Simulation summary

Formula & Space group & System & Theory & Remark & Result \\
\hline
MgGa2Te4 & I-4 & - & r²SCAN+rVV10 and r²SCAN & - & hole-polaron mass m_pol 0.93 mₑ \\
copper zinc indium sulfide (CuZn3InS5) & No. 1 & - & GW (G₀W₀@r²SCAN) & - & calculated band-gap energy 2.3 eV \\
Sr2CaLaIr & P4/mmm & - & DFT (r2SCAN) & - & principal EFG component V_zz at the La site -7.64 ×10²¹ V/m²; magnitude of the La quadrupole coupling constant 38.0 MHz; highest La NQR frequency 8.15 MHz \\
tantalum iridium nitride (Ta4Ir2N) & No. 227 & iridium-193 Mössbauer spectra & DFT (r2SCAN) & - & Mössbauer quadrupole splitting of iridium 1.80 mm/s; principal EFG component V_zz at the Ir site 11.7 ×10²¹ V/m²; EFG asymmetry parameter η at the Ir site 0.00 \\
lithium rhodium hydride (Li3RhH4) & No. 63 & - & r²SCAN shifted to the HSE06 gap & - & α_direct at λ = 589 nm 28 per μm \\
ZnSbN & No. 8 & - & r²SCAN+rVV10 & - & luminous transmittance of a 10 nm thick film 60 % \\
RhSi3P3 & No. 4 & - & r²SCAN+SOC & - & intrinsic thermopower along the most conductive direction at 600 K -131 μV K⁻¹; intrinsic thermopower along the second most conductive direction at 600 K -104 μV K⁻¹; Seebeck coefficient S of the undoped material at 600 K along the principal axis of lowest conductivity -351 μV K⁻¹ \\
LaPdSbO6 & No. 149 & Zr atom occupying a La lattice site (ZrLa), host decomposition products as atomic reservoirs & r²SCAN with HSE06 band edges & further charges may be stable & defect formation energy at the valence band maximum (q = +1) -0.15 eV \\
LaCeCu2O2Te2 & Pm & - & DFT (r2SCAN) & - & valence band edge splitting ΔE_v between spin channels 0.46 eV; energy separation between the spin-up and spin-down conduction band minima 0.43 eV \\
Ba6AuP2I3 & No. 12 & - & r²SCAN+rVV10 & - & calculated band-gap energy 0.0 eV \\
V2MoRh & Cmcm & - & DFT (r2SCAN) & - & spin-wave exchange stiffness D 877 meV Å²; exchange stiffness 6.1 pJ/m \\
Nd(SO4)(OH) & P21/c & Ca on Nd's site, in the growth that favours it most & r²SCAN with HSE06 band edges & further charges may be stable & formation energy for E_F in the middle of the band gap -0.01 eV \\
sodium iron oxide (Na2FeO3) & No. 12 & - & r²SCAN+U & - & shortest Fe–O distance 1.84 angstrom; shortest Na–O distance 2.21 angstrom \\
Ba3V2O3S4 & No. 173 & - & hybrid DFT (HSE06) & - & calculated band-gap energy 2.1 eV \\
chromium carbide (Cr2C) & No. 58 & - & r²SCAN+SOC & - & orbital magnetic moment of chromium with spins along c -0.010 μ_B; orbital moment of Cr for a-axis magnetisation -0.008 μ_B \\
gold scandium tin sulfide (AuScSnS3) & No. 63 & - & DFT (r2SCAN) & - & principal EFG component V_zz at the Au site -41.9 ×10²¹ V/m²; EFG asymmetry parameter η at the Au site 0.03; magnitude of the Au quadrupole coupling constant 555 MHz; highest Au NQR frequency 277 MHz \\